We ran GGA-PBE on Sr$_{4}$ZrTi$_{3}$O$_{12}$ in Pmmm (ε$_{biax}$ = +0.5% in the (010) plane) and found that its calculated lowest direct bandgap is 2.067 eV.

We ran GGA-PBE on a sheet of InTe (isotropic in-plane strain of +1%) and found that its E$_{vac}$ − E$_{CBM}$ is 4.19 eV.

When SrPbTi2O6 in Pmm2 (+4.5% shear strain between [001] and [100]) is calculated with DFT-LDA (remark: doubtful), the m$_{e}$* is 0.72 m0.

We ran RPBE on Al$_{2}$PAs in R3m and found that its cell volume per atom is 22.7 Å^3/atom.

When CaZrSb$_{2}$Si$_{2}$ in Imm2 is calculated with PET-MAD-S 1.6 (machine-learned potential), the formation energy is -0.21 eV per atom.

When TiNbN$_{2}$ in P$\bar{6}$m2 (+1% [0001] uniaxial strain) is calculated with PET-OMAD-S (machine-learned potential), the cell volume per atom is 9.9 Å^3/atom.

When RhCoAl$_{2}$ in P4/mmm is calculated with MACE-MPA-0 (machine-learned potential), the minimum optical phonon frequency ω$_{min}$ at the Γ point (imaginary modes negative) is 165.8 1/cm.

We ran r2SCAN+rVV10 on a sheet of Hf$_{2}$TiSe$_{6}$ and found that its valence band maximum below the vacuum level is 5.74 eV.

When GaAlP$_{2}$ in P3m1 is calculated with DFT-LDA, the second-order elastic constant C$_{33}$ is 187.7 GPa, the second-order elastic constant C$_{44}$ is 39.00 GPa, the Poisson's ratio (Hill) is 0.274, the empirically estimated Vickers hardness is 7.324 GPa, the longitudinal sound speed in the polycrystalline material is 6.895 km s⁻¹ and the shear sound speed (polycrystalline) is 3.846 km s⁻¹.

We ran PET-OMat-S (machine-learned potential) on CeLiBi in F$\bar{4}$3m and found that its cell volume per atom is 27.1 Å^3/atom.

We ran GGA-PBEsol on FeCoO$_{2}$ in P4/mmm (ε$_{biax}$ = +0.75% in the (001) plane) (remark: not the ground state) and found that its calculated band gap E$_{g}$ is 0.00 eV.

We ran vdW-DF2 on rocksalt LaSb in Fm$\bar{3}$m (+2% equibiaxial strain in (001), other strain components zero) (remark: doubtful) and found that its electronic density of states near the Fermi level (within about 0.2 eV) is 0.083 states/eV per atom.

We ran vdW-DF on Co$_{5}$Ni$_{3}$Ge$_{4}$ in Pmm2 and found that its electronic density of states near the Fermi level (within about 0.4 eV) is 0.875 states/eV per atom and its maximum site-projected spin moment is 0.001 μB.

When monoclinic K$_{2}$SnCl$_{6}$ (ε$_{biax}$ = +1.6% in the (010) plane) is calculated with HSE06@PBE, the calculated lowest direct bandgap is 4.251 eV.

We ran PBE0@PBE on Pb2LaNbO6 in Pmm2 (-3% uniaxial strain along [001]) and found that its calculated lowest direct bandgap is 3.846 eV.

We ran rev-vdW-DF2 on GeY2Sb2Te7 in P3m1 and found that its m$_{e}$* is 0.41 m0.

We ran PET-MAD-S 1.6 (machine-learned potential) on MgZnO$_{2}$ in Pmc2$_{1}$ (+1% [100] uniaxial strain) (remark: without LO-TO splitting) and found that its highest-frequency Γ mode without LO–TO splitting is 559 1/cm.

We ran GGA-PBE on Mn2Si5 in P4/mmm and found that its total magnetic moment per atom is 0.13 μB per atom.

We ran vdW-DF-cx on Na2KS3 in Amm2 (+1.5% uniaxial strain along [100]) and found that its m$_{e}$* is 0.51 m0.

We ran GGA-PBE on a sheet of WPt$_{2}$S$_{6}$ and found that its workfunction is 4.96 eV.

When SiO$_{2}$ in I4$_{1}$/amd (ε$_{biax}$ = +1.5% in the (100) plane) is calculated with SevenNet-0 (machine-learned potential), the strain-induced change in total energy is 4.683 meV atom⁻¹ and the average in-plane stress (σ$_{xx}$ + σ$_{yy}$)/2 (tensile > 0) is 5.462 GPa.

We ran HSE06@PBE on Ge$_{3}$SiO$_{8}$ in P2 (+1.5% [100] uniaxial strain) and found that its calculated lowest direct bandgap is 3.880 eV.

We ran GGA-PBE on hP12-WB$_{2}$ and found that its formation energy is -0.34 eV per atom.

When CoNiGeSi in P2$_{1}$ (-1.2% [100] uniaxial strain) is calculated with GGA-PBE, the largest Co–ligand distance in the first coordination shell is 2.904 Å and the average transverse strain is 0.421 %.